First-principles data

[r2SCAN+rVV10] CdPbAs8 (P-1): density = 5.86 g/cm³, energy above competing phases = 45 meV/atom, cohesive energy = 2.90 eV/atom, states at Fermi level = 0.05 per eV per atom
[r²SCAN] monoclinic AgAlO6Ti2 (C2/m, No. 12): density = 5.02 g/cm³, energy above competing phases = 31 meV/atom, cohesive energy = 6.13 eV/atom
[r²SCAN] triclinic Ba3RhSe5 (P-1, No. 2): density = 5.36 g/cm³, energy above competing phases = 57 meV/atom, cohesive energy = 4.39 eV/atom, states at Fermi level = 0.13 per eV per atom
[r²SCAN] trigonal CoFeGe3Pd3 (P-31m, No. 162): density = 9.60 g/cm³, energy above competing phases = 105 meV/atom, cohesive energy = 4.43 eV/atom, states at Fermi level = 0.20 per eV per atom
[r²SCAN] monoclinic MoNbO7Sc (Cm, No. 8): density = 4.21 g/cm³, cohesive energy = 6.39 eV/atom
[r2SCAN+U+rVV10] orthorhombic O5V2 (Pnma, No. 62): density = 3.55 g/cm³, energy above competing phases = 24 meV/atom [lab value: O5V2 (rhombic, Pmmn): density = 3.357 g/cm³ (291 K)]
[r²SCAN] hexagonal B6FeW2 (P6_3/mmc, No. 194): density = 9.98 g/cm³, cohesive energy = 6.66 eV/atom, states at Fermi level = 0.185 per eV per atom
[r²SCAN] monoclinic Al2MoO5 (C2/m, No. 12): density = 4.54 g/cm³, energy above competing phases = 118 meV/atom, cohesive energy = 6.12 eV/atom